r²SCAN predicts that a ZrOS(111) slab [P213] has a γ_surf of 0.86 J/m^2.

r2SCAN+U gives a V2Ca5O10(100) slab [P21/c] (alternative slab cut) (remark: may be polar) a γ_surf of 1.29 J/m^2.

r²SCAN predicts that an Au3IrZr2(100) slab [Amm2] has a γ_surf of 1.39 J/m^2.

r²SCAN predicts that a CuHo3GeS7(10-12) slab [P63] has a γ_surf of 0.77 J/m^2.